Zr₂TiN₃ [#11], +2% (010) biaxial strain, out-of-plane dimension fixed | r2SCAN meta-GGA | DOS within ~0.4 eV of E_F 0.373 states/eV per atom